crystal; system; method; remark; q (E_VBM ≤ E_F ≤ E_CBM, Si0.75Ge0.25) [e]
SiO2/Si0.75Ge0.25(001) interface with the Si0.75Ge0.25 strained to Si; Si dangling bond (backed by two Si and one Ge, a model of the Pb1 centre) with added Cl near the interface, distance from interface 1 into the Si0.75Ge0.25: 1.0 Å; DFT-HSE06; "one site in one model; shallow levels aren't counted; a lower structure may be missing; its depth differs with its charge"; 0.00